r2SCAN run on monoclinic Al9Co2 (P2_1/c) finished: vF (rms) = 4.81 10⁵ m/s, a-axis plasma frequency = 3.84 eV, plasma energy along the b direction = 2.41 eV, c-axis plasma frequency = 3.02 eV
r2SCAN run on triclinic Pr2Si2S7 (P-1) finished: ΔHf = -1.50 eV/atom
r2SCAN run on orthorhombic MoBi2O6 finished: self-trapping energy EST for electrons = 0.37 eV, depth of the electron polaron state below the conduction band minimum = 0.91 eV
r2SCAN run on rhombohedral HfIn4Lu15N20 (R3m), H interstitial defect (H_i) finished: binding energy Eb of one inserted H atom = -0.86 eV
r2SCAN run on triclinic Nb7Ni3O20 (P-1) finished: shear modulus = 81 GPa, tensile modulus = 211 GPa
r2SCAN run on Ga8BiAs7 (F-43m), (110) surface finished: surface formation energy = 0.61 J/m^2
r2SCAN run on GaAl2N3 (P61) finished: ΔHf = -1.30 eV/atom
PBEsol run on NaCaLa4Pt6As6 (R-3) finished: shear modulus = 38 GPa, tensile modulus = 102 GPa
HSE06 run on monoclinic TiMg6O8 (C2/m) finished: net spin moment = 0.00 μB/atom
r2SCAN run on K2F (P63/mmc) finished: ΔHf = -1.81 eV/atom
r2SCAN run on Mg12O11(O2) (Cmme) finished: average volume per atom = 9.4 Å³/atom
r2SCAN run on (211)-oriented tetragonal Zn2PI surface (I-42d) finished: surface formation energy = 0.51 J/m^2
r2SCAN+rVV10 run on hexagonal AgBa2SbTe (P6_3/mmc) finished: calculated lowest direct bandgap = 1.14 eV
r2SCAN run on TiTa4Re4Os (R-3m) finished: ΔHf = -0.53 eV/atom
r2SCAN run on cubic Cd12Mg17 (I-43m) finished: ΔHf = -0.01 eV/atom
DD-r2SCANH with spin-orbit coupling run on RbAg2AsS4 (I-42m) finished: calculated energy band gap = 2.18 eV